When TlAlO2 (P63/mmc) is calculated with DFT-PBEsol, the DOS within ~0.2 eV of EF is 0.098 states/eV per atom.

When Si1 W1 Zr1 (Fmmm, no. 69) is calculated with DFT-r2SCAN, the ρ(300 K) is 56.0 uOhm cm.

We ran DFT-PBEsol on ZrN (P63/mmc) and found that its c13 is 133.8 GPa, its c33 is 543.0 GPa, its c44 is 122.6 GPa, its Voigt-Reuss-Hill Poisson ratio ν_VRH is 0.252, its aggregate compressional wave velocity VP is 8.001 km/s and its isotropic aggregate VS is 4.604 km/s. When ZrN (Fm-3m) is measured, the Poisson's ratio is 0.25.

When Cu3 Hg1 Pd2 (P4/mmm, no. 123) is calculated with DFT-PBEsol, the volume per atom is 13.8 Å³ per atom.

We ran DFT-r2SCAN on Ge1 Mg4 Se5 (I4/m, no. 87) and found that its lowest Γ-point phonon frequency excluding acoustic modes (imaginary reported as negative) is -51.26 cm^-1.

When AgAuSn8 (C222) (+2% biaxial strain in the (100) plane, other dimensions held) is calculated with BEEF-vdW (remark: doubtful: it relaxed to a cell whose proportions differ from the given one's by over 8%), the DOS within ~0.2 eV of EF is 0.502 states/eV per atom, the E(ε) − E(0) is 6.084 meV atom⁻¹ and the half-trace of the in-plane stress tensor (compression negative) is 1.697 GPa.

We ran r2SCAN+rVV10 on Ga1 S1 Se1 Tl1 (C2/m, no. 12) (uniaxial [100] strain of +1.5%) and found that its volume per atom is 24.4 Å³ per atom.

We ran HSEsol on Ga9 Mo2 Ti1 (Fmmm, no. 69) and found that its calculated E_gap is 0.00 eV.